Calculated properties

When K2NaAlF6 [Fm-3m] is calculated with evGW0, the calculated bandgap energy is 12.78 eV.
When RbSnICl₂ [Pnma] is calculated with r²SCAN+rVV10, the mass per unit volume is 3.71 g cm⁻³, the signed distance to the hull of all other phases (positive above) is 41 meV atom⁻¹ and the cohesive energy is 3.10 eV per atom.
When PtZnGa [F-43m] is calculated with DFT-r2SCAN, the volume is 17.2 Å³/atom.
We ran r²SCAN+rVV10 on double perovskite NaLa₂TaO₆ and found that its magnetic moment per atom is 0.00 μ_B/atom.
When chromium(II,III) fluoride [Fmmm] is calculated with r²SCAN+U, the formation energy per atom is -2.84 eV per atom.
We ran DFT-PBE on nickel sulphate [Cmcm] and found that its shear modulus G is 49 GPa and its elastic modulus is 122 GPa.
We ran DFT-r2SCAN on La₂PtH₄O₂ [Fmmm] and found that its formation energy per atom is -1.78 eV per atom.
We ran DFT-PBE on Ta₃CoGe [Pmc2₁] and found that its formation energy per atom is -0.25 eV per atom.
We ran r²SCAN+rVV10 on CdZnCl4 [Cmcm] and found that its calculated smallest direct band-gap energy E_g,dir is 3.54 eV.
When L12 NiPt₃ [Pm-3m] is calculated with DFT-r2SCAN, the mass per unit volume is 18.73 g cm⁻³, the signed distance to the hull of all other phases (positive above) is 10 meV atom⁻¹, the cohesive energy is 5.51 eV per atom and the DOS(E_F) is 1.30 per eV per atom.
We ran r²SCAN+D4 on (PH₃S)(PH₃Se) [P-1] and found that its formation energy per atom is -0.05 eV per atom.
When 4H-silicon carbide [P6₃mc] is calculated with r²SCANh, the calculated bandgap energy is 3.20 eV. When SiC (P63mc) is measured, the band gap is 3.1 eV (4H, 298 K).